PBEsol predicts that the Ba4Zr3O10 member of the Ruddlesden-Popper homologous series ((001) film at -2% biaxial strain, Cmce (No. 64, formerly Cmca)) (remark: not checked against measurements; the Ruddlesden-Popper cell can't hold tilts that may lower it) has an E(strained) − E(stress-free) of 161.0 meV per formula unit and a mean in-plane stress σ∥ (tension positive) of -4.9 GPa.